Calculated properties

Within r2SCAN, Pd3ZnIn2(110) surface (#123) (11.2 Å film) is found to have a surface energy of 1.0 J/m2.
Within PET-MAD-S 1.6 (machine-learned potential), Y substituting for Sc in BaScTe3 (P-1) (1 in 6) (remark: doubtful: it relaxed to a cell whose proportions differ from the given one's by over 8%) is found to have a substitution energy of -0.7 eV.
Within MS2, orthorhombic beryllium silicon nitride (#33) is found to have a theoretical widest gap near the Fermi level of 5.579 eV and a theoretical gap between filled and empty levels of 5.579 eV.
Within r2SCAN, a neutral Hf vacancy defect (Vac(Hf)) (site 2 of 2) in Hf4MoC5 (#166) (30-atom cell) is found to have a density of states within about 0.4 eV of the Fermi level of 0.382 states/eV per atom.
Hf substituting for Cu in MgCu2SiS4 (Pmn21) (1 in 8) was studied in optB86b-vdW (remark: doubtful: differences from other cells or methods may come from unequal k-meshes, smearings or other settings), where its largest spin moment on one atom equals 0.407 μB.
lanthanum diantimonide(010) surface (#14) (10.9 Å film) was studied in HSE06, where its theoretical band gap equals 0.0 eV. Measurements on bulk LaSb2 (Cmce) find a band gap of 0 eV (a metal, no gap).
Zn at the Fe position (Zn(Fe)) in FeIr4 (#12) (1 in 6) was studied in HSE06, where its density of states within about 0.4 eV of the Fermi level equals 0.528 states/eV per atom, its spin polarisation near the Fermi level equals 0.58 %, its net spin moment of the cell equals 3.838 μB and its largest spin moment on one atom equals 3.630 μB.
Ti2Al(10-10) surface (#194) (7.8 Å film) was studied in HSE06, where its theoretical band gap equals 0.0 eV.
Within HSE06, ordered Sc0.4In0.2Ga0.4N(001) surface (#12) (9.9 Å film) is found to have an ionization energy of 5.9 eV.
Within rVV10, a neutral I-on-Bi antisite in YBiO2I2 (P4mm) (24-atom cell, from the pure elements) is found to have a formation energy of 3.5 eV.
Within r2SCAN, AgAu3Hg4Se3S (P1) (remark: doubtful: it relaxed to a cell whose proportions differ from the given one's by over 8%) is found to have a volume of 26 Å³/atom.
Within r2SCAN+rVV10, neutral Li on the Ir site (Li(Ir)) in LiIrF6 (#148) (32-atom cell) is found to have a density of states within about 0.4 eV of the Fermi level of 0.226 states/eV per atom, a spin polarisation near the Fermi level of -95.47 %, a net spin moment of the cell of 4 μB and a largest spin moment on one atom of 1.150 μB.
RhInBi(110) surface (#216) (16.0 Å film) was studied in r2SCAN, where its work function equals 4.4 eV.
Within LDA, NiAs-type cobalt monoantimonide(11-20) surface (9.6 Å film) is found to have a work function of 5.0 eV.
Within PBEsol+D3(BJ), Ag substituting for Cu in Cu2Ga2STe3 (C2) (1 in 8) is found to have a theoretical widest gap near the Fermi level of 0.296 eV and a theoretical gap between filled and empty levels of 0.296 eV.
ordered Sn0.5Ge0.5SeS (#1) was studied in rev-vdW-DF2, where its volume equals 28 Å³/atom.